## Y2FeAu (P4/mmm, tetragonal)
DFT-r2SCAN results
theoretical density: 8.10 g cm⁻³

## Li10N3Br (P-6m2, hexagonal)
DFT-r2SCAN results
theoretical density: 1.76 g cm⁻³

## Zr2ZnGa (P4/mmm)
DFT-r2SCAN results
theoretical density: 7.13 g cm⁻³

## CrMnFeGa (I-4m2, tetragonal)
DFT-r2SCAN results
theoretical density: 7.26 g cm⁻³

## LaAu5Zn (I-4m2)
DFT-r2SCAN results
remark: elastically unstable
theoretical density: 14.4 g cm⁻³

## Mg4Ni3Sn8 (P-4m2)
DFT-r2SCAN results
theoretical density: 6.29 g cm⁻³

## CaPd2Bi (Pmmn)
DFT-r2SCAN results
remark: elastically unstable
theoretical density: 8.86 g cm⁻³

## LuAlO3 (R-3c, rhombohedral)
DFT-r2SCAN results
theoretical density: 8.41 g cm⁻³
observed: LuAlO3 (perovskite, Pnma): density = 8.34 g/cm³ (single crystal)

## NpC (R-3m, rhombohedral)
DFT-r2SCAN results
theoretical density: 12.9 g cm⁻³

## CaCuMgF6 (P-31c, trigonal)
DFT-r2SCAN results
remark: elastically unstable
theoretical density: 3.52 g cm⁻³

## ZrFeCoAl (F-43m)
DFT-r2SCAN results
theoretical density: 6.82 g cm⁻³

## RbLaNb2O7 (Imma, orthorhombic)
DFT-r2SCAN results
theoretical density: 5.16 g cm⁻³